Simulation summary

- GaP0.625Sb0.375/Zn0.8125Cd0.1875Se interface, coherently strained to (110)-oriented Ge: HSE06+SOC barrier height for holes going from GaP0.625Sb0.375 to Zn0.8125Cd0.1875Se 1.10 eV, theoretical energy gap of Zn0.8125Cd0.1875Se 2.07 eV
- β-Al0.75Ga1.25O3/β-Al1.25Ga0.75O3 interface, coherently strained to (−201)-oriented β-Al1.5Ga0.5O3: a dielectric-dependent hybrid+SOC (remark: this method failed a lab check: barrier for holes) barrier height for holes going from β-Al0.75Ga1.25O3 to β-Al1.25Ga0.75O3 0.155 eV
- β-Ga2O3/β-Al1.25In0.25Ga0.5O3 on β-Al0.5Ga1.5O3(001): a dielectric-dependent hybrid+SOC (remark: this method failed a lab check: barrier for holes) barrier height for holes going from β-Ga2O3 to β-Al1.25In0.25Ga0.5O3 0.197 eV
- Si0.65625Ge0.21875Sn0.125/Ge interface, coherently strained to (001)-oriented Si0.65625Ge0.21875Sn0.125: HSE06+SOC barrier height for holes going from Si0.65625Ge0.21875Sn0.125 to Ge -0.374 eV, theoretical energy gap of Si0.65625Ge0.21875Sn0.125 0.797 eV, theoretical energy gap of Ge 0.710 eV
- In0.0625Al0.4375Ga0.5N/Al0.9375Ga0.0625N interface, coherently strained to (0001)-oriented AlN: HSE06+SOC (remark: this method failed a lab check: barrier for holes) barrier height for holes going from In0.0625Al0.4375Ga0.5N to Al0.9375Ga0.0625N 0.545 eV
- In0.25Ga0.75P/MgS0.6875Se0.3125 interface, coherently strained to (110)-oriented GaAs: HSE06+SOC barrier height for holes going from In0.25Ga0.75P to MgS0.6875Se0.3125 1.76 eV, theoretical energy gap of In0.25Ga0.75P 1.90 eV, theoretical energy gap of MgS0.6875Se0.3125 3.99 eV
- InAs0.3125Sb0.6875/InAs0.4375Sb0.5625 on InAs0.3125Sb0.6875(001): HSE06+SOC (remark: a layer has next to no gap) barrier height for holes going from InAs0.3125Sb0.6875 to InAs0.4375Sb0.5625 0.0479 eV, theoretical energy gap of InAs0.4375Sb0.5625 -0.0528 eV
- In0.0625Al0.5Ga0.4375N/GaN interface, coherently strained to (0001)-oriented GaN: HSE06+SOC (remark: this method failed a lab check: barrier for holes) barrier height for holes going from In0.0625Al0.5Ga0.4375N to GaN -0.217 eV
- β-Ga2O3/β-Al0.75In0.25GaO3 on β-Al0.75In0.5Ga0.75O3(−201): a dielectric-dependent hybrid+SOC (remark: this method failed a lab check: barrier for holes) barrier height for holes going from β-Ga2O3 to β-Al0.75In0.25GaO3 -0.0227 eV
- Sr0.5Pb0.5Sn0.75Ti0.25O3/PbZr0.25Ti0.75O3 interface, coherently strained to (001)-oriented KNbO3: a dielectric-dependent hybrid+SOC barrier height for holes going from Sr0.5Pb0.5Sn0.75Ti0.25O3 to PbZr0.25Ti0.75O3 -0.284 eV, theoretical energy gap of Sr0.5Pb0.5Sn0.75Ti0.25O3 3.93 eV, theoretical energy gap of PbZr0.25Ti0.75O3 2.48 eV
- Y0.5Bi0.5LuO3/PbZr0.75Ti0.25O3 on CaZrO3(001): a dielectric-dependent hybrid+SOC barrier height for holes going from Y0.5Bi0.5LuO3 to PbZr0.75Ti0.25O3 0.696 eV, theoretical energy gap of Y0.5Bi0.5LuO3 4.02 eV, theoretical energy gap of PbZr0.75Ti0.25O3 2.98 eV
- Sr0.5Pb0.5HfO3/BaSnO3 interface, coherently strained to (001)-oriented PrScO3: a dielectric-dependent hybrid+SOC barrier height for holes going from Sr0.5Pb0.5HfO3 to BaSnO3 1.47 eV, theoretical energy gap of Sr0.5Pb0.5HfO3 4.15 eV, theoretical energy gap of BaSnO3 3.55 eV
- Al0.75Ga0.25As0.25Sb0.75/InP interface, coherently strained to (001)-oriented InP: HSE06+SOC barrier height for holes going from Al0.75Ga0.25As0.25Sb0.75 to InP 0.812 eV, theoretical energy gap of Al0.75Ga0.25As0.25Sb0.75 1.21 eV, theoretical energy gap of InP 1.38 eV
- La0.5Y0.5Al0.5In0.5O3/SrZr0.25Ti0.75O3 interface, coherently strained to (001)-oriented NdGaO3: a dielectric-dependent hybrid+SOC barrier height for holes going from La0.5Y0.5Al0.5In0.5O3 to SrZr0.25Ti0.75O3 0.0363 eV, theoretical energy gap of La0.5Y0.5Al0.5In0.5O3 6.42 eV, theoretical energy gap of SrZr0.25Ti0.75O3 3.82 eV
- InP/Al0.625Ga0.375As0.8125Sb0.1875 interface, coherently strained to (001)-oriented InP: HSE06+SOC barrier height for holes going from InP to Al0.625Ga0.375As0.8125Sb0.1875 -0.420 eV, theoretical energy gap of InP 1.38 eV
- LaScO3/KTa0.75Sb0.25O3 interface, coherently strained to (001)-oriented LaScO3: a dielectric-dependent hybrid+SOC barrier height for holes going from LaScO3 to KTa0.75Sb0.25O3 0.268 eV, theoretical energy gap of LaScO3 6.17 eV, theoretical energy gap of KTa0.75Sb0.25O3 3.95 eV
- K0.5Na0.5TaO3/CaHf0.25Sn0.75O3 on SrTiO3(001): a dielectric-dependent hybrid+SOC barrier height for holes going from K0.5Na0.5TaO3 to CaHf0.25Sn0.75O3 0.380 eV, theoretical energy gap of K0.5Na0.5TaO3 4.01 eV, theoretical energy gap of CaHf0.25Sn0.75O3 5.87 eV
- K0.5Ag0.5NbO3/La0.5Y0.5Al0.5Sc0.5O3 interface, coherently strained to (001)-oriented SrTiO3: a dielectric-dependent hybrid+SOC barrier height for holes going from K0.5Ag0.5NbO3 to La0.5Y0.5Al0.5Sc0.5O3 0.680 eV, theoretical energy gap of K0.5Ag0.5NbO3 2.59 eV, theoretical energy gap of La0.5Y0.5Al0.5Sc0.5O3 6.67 eV
- β-Al1.5In0.25Ga0.25O3/β-AlGaO3 interface, coherently strained to (001)-oriented β-AlGaO3: a dielectric-dependent hybrid+SOC (remark: this method failed a lab check: barrier for holes) barrier height for holes going from β-Al1.5In0.25Ga0.25O3 to β-AlGaO3 -0.0960 eV
- In0.125Al0.875N/Al0.9375Ga0.0625N interface, coherently strained to (0001)-oriented GaN: HSE06+SOC (remark: this method failed a lab check: barrier for holes) barrier height for holes going from In0.125Al0.875N to Al0.9375Ga0.0625N -0.0240 eV
- KTaO3/K0.5Na0.5Ta0.25Sb0.75O3 interface, coherently strained to (001)-oriented SrTiO3: a dielectric-dependent hybrid+SOC barrier height for holes going from KTaO3 to K0.5Na0.5Ta0.25Sb0.75O3 0.415 eV, theoretical energy gap of KTaO3 3.85 eV, theoretical energy gap of K0.5Na0.5Ta0.25Sb0.75O3 3.97 eV
- K0.5Ag0.5NbO3/KNbO3 interface, coherently strained to (001)-oriented SrTiO3: a dielectric-dependent hybrid+SOC barrier height for holes going from K0.5Ag0.5NbO3 to KNbO3 0.515 eV, theoretical energy gap of K0.5Ag0.5NbO3 2.59 eV, theoretical energy gap of KNbO3 2.98 eV
- La0.5Y0.5Al0.5In0.5O3/Ba0.5Sr0.5TiO3 interface, coherently strained to (001)-oriented NdGaO3: a dielectric-dependent hybrid+SOC barrier height for holes going from La0.5Y0.5Al0.5In0.5O3 to Ba0.5Sr0.5TiO3 -0.491 eV, theoretical energy gap of La0.5Y0.5Al0.5In0.5O3 6.42 eV, theoretical energy gap of Ba0.5Sr0.5TiO3 3.30 eV
- KNb0.5Sb0.5O3/CaZrO3 on CaZrO3(001): a dielectric-dependent hybrid+SOC barrier height for holes going from KNb0.5Sb0.5O3 to CaZrO3 0.0626 eV, theoretical energy gap of KNb0.5Sb0.5O3 4.33 eV, theoretical energy gap of CaZrO3 6.16 eV
- KTa0.25Sb0.75O3/KTa0.5Sb0.5O3 interface, coherently strained to (001)-oriented KTa0.75Sb0.25O3: a dielectric-dependent hybrid+SOC barrier height for holes going from KTa0.25Sb0.75O3 to KTa0.5Sb0.5O3 0.0694 eV, theoretical energy gap of KTa0.25Sb0.75O3 3.03 eV, theoretical energy gap of KTa0.5Sb0.5O3 5.00 eV
- β-Ga2O3/β-Al1.25Ga0.75O3 interface, coherently strained to (−201)-oriented β-Al0.5Ga1.5O3: a dielectric-dependent hybrid+SOC (remark: this method failed a lab check: barrier for holes) barrier height for holes going from β-Ga2O3 to β-Al1.25Ga0.75O3 0.303 eV
- ZnTe/InAs interface, coherently strained to (110)-oriented InAs: HSE06+SOC barrier height for holes going from ZnTe to InAs -0.123 eV, theoretical energy gap of ZnTe 1.99 eV, theoretical energy gap of InAs 0.300 eV
- PbSnO3/Ba0.5Pb0.5ZrO3 on Ba0.5Pb0.5ZrO3(001): a dielectric-dependent hybrid+SOC barrier height for holes going from PbSnO3 to Ba0.5Pb0.5ZrO3 0.129 eV, theoretical energy gap of PbSnO3 2.86 eV, theoretical energy gap of Ba0.5Pb0.5ZrO3 4.50 eV
- AlAs/ZnS0.0625Se0.9375 on GaAs(110): HSE06+SOC barrier height for holes going from AlAs to ZnS0.0625Se0.9375 0.538 eV, theoretical energy gap of AlAs 1.97 eV, theoretical energy gap of ZnS0.0625Se0.9375 2.33 eV
- Al0.1875Ga0.8125N/In0.125Ga0.875N interface, coherently strained to (0001)-oriented In0.125Ga0.875N: HSE06+SOC (remark: this method failed a lab check: barrier for holes) barrier height for holes going from Al0.1875Ga0.8125N to In0.125Ga0.875N -0.169 eV
- Al0.1875Ga0.8125As/Si0.09375Ge0.90625 on Ge(110): HSE06+SOC barrier height for holes going from Al0.1875Ga0.8125As to Si0.09375Ge0.90625 -0.679 eV, theoretical energy gap of Al0.1875Ga0.8125As 1.53 eV, theoretical energy gap of Si0.09375Ge0.90625 0.743 eV
- BaSnO3/LaScO3 on BaSnO3(001): a dielectric-dependent hybrid+SOC barrier height for holes going from BaSnO3 to LaScO3 -0.493 eV, theoretical energy gap of BaSnO3 3.03 eV, theoretical energy gap of LaScO3 6.04 eV